Simulation summary

Crystal; Space group; Method; Result
copper gallium telluride Cu3GaTe4; Pmn2_1, orthorhombic; r²SCAN+rVV10; ρλ along the worst axis 27.6 ×10⁻¹⁶ Ω m²
Cu6AuGe2; Immm; r2SCAN; ρλ along the worst axis 16.5 ×10⁻¹⁶ Ω m²
Ni4Pd3Pt2; C2/m; r2SCAN; "ρλ along the worst axis 11.9 ×10⁻¹⁶ Ω m²; spin polarisation of the current 48 %"
Ba3Mg7In2; P2/m; r2SCAN; ρλ along the worst axis 41.7 ×10⁻¹⁶ Ω m²
intermetallic PaSc2Fe2; Immm, orthorhombic; r2SCAN; ρλ along the worst axis 65.6 ×10⁻¹⁶ Ω m²
intermetallic YAu2Ga2; I4/mmm, tetragonal; r2SCAN; ρλ along the worst axis 16.7 ×10⁻¹⁶ Ω m²
strontium lanthanum yttrium sulfide SrLa2YS4; P2/m, monoclinic; r2SCAN; ρλ along the worst axis 19.3 ×10⁻¹⁶ Ω m²
Ag4Zn2Al3; C2/m; r2SCAN; ρλ along the worst axis 14.9 ×10⁻¹⁶ Ω m²
zirconium tantalum aluminum carbide Zr2Ta4Al3C3; C2/c, monoclinic; r2SCAN; ρλ along the worst axis 42.1 ×10⁻¹⁶ Ω m²
intermetallic LaY14Sc; P4/mmm, tetragonal; r2SCAN; "ρλ along the worst axis 23.0 ×10⁻¹⁶ Ω m²; spin polarisation of the current 2 %"
VRh; P4/mmm; r2SCAN; ρλ along the worst axis 5.72 ×10⁻¹⁶ Ω m²
Ge2Sb2Ti5; Cmce, orthorhombic; r2SCAN; ρλ along the worst axis 46.6 ×10⁻¹⁶ Ω m²
intermetallic TiMoAl6; P4/mmm, tetragonal; r2SCAN; ρλ along the worst axis 47.0 ×10⁻¹⁶ Ω m²
Hf4PdC3; R-3m; r2SCAN; ρλ along the worst axis 33.6 ×10⁻¹⁶ Ω m²
intermetallic SrMgAl; C2/m, monoclinic; r2SCAN; ρλ along the worst axis 35.4 ×10⁻¹⁶ Ω m²
Rb3LiSc2Cl9; P-3m1; r²SCAN+rVV10; "ρλ along the worst axis 320 ×10⁻¹⁶ Ω m²; spin polarisation of the current 100 %"
intermetallic BaSrPtAg; Amm2, orthorhombic; r2SCAN; ρλ along the worst axis 27.5 ×10⁻¹⁶ Ω m²
neodymium osmium silicide NdOs2Si2; I4/mmm, tetragonal; r2SCAN; ρλ along the worst axis 16.8 ×10⁻¹⁶ Ω m²
ordered SbTe0.5Se2.5; Cmcm, orthorhombic; r²SCAN+rVV10; ρλ along the worst axis 883 ×10⁻¹⁶ Ω m²
Cs2Tl3Bi; C2/c; r2SCAN; ρλ along the worst axis 526 ×10⁻¹⁶ Ω m²
Y3Ir2AuZn3; P-62m; r2SCAN; ρλ along the worst axis 33.9 ×10⁻¹⁶ Ω m²
intermetallic Ti5Al3; Cmmm, orthorhombic; r2SCAN; ρλ along the worst axis 25.9 ×10⁻¹⁶ Ω m²
Ca4ZrNb3N8; R-3m; r2SCAN; ρλ along the worst axis 22.9 ×10⁻¹⁶ Ω m²
Cu6NbWTe8; P-4m2; r²SCAN+rVV10; "ρλ along the worst axis 95.2 ×10⁻¹⁶ Ω m²; spin polarisation of the current 81 %"